Computed values

- NaCl-type HRb: GGA-PBEsol shear modulus (Hill average) 9.12 GPa, Young's modulus (Hill average) 22.00 GPa, elastic constant C11 28.19 GPa, elastic constant C12 4.58 GPa, elastic constant C44 7.67 GPa
- cubic perovskite BaMoO3: GGA-PBEsol lattice constant a 4.013 Å, density 7.225 g/cm³, mean distance to the nearest neighbour 2.173 Å; vs measured: a = 4.04 Å (perovskite type), density 7.079 g/cm³ (perovskite type, X-ray cell volume)